Task: estimate the the study of adsorption in HSE06 (starting from r2SCAN's structures) result for CuSn₂Sb₃(111̄) surface (#9) (remark: on one of two sides that nearly tie; at this coverage).
Answer: Ead of N using HSE06 1.73 eV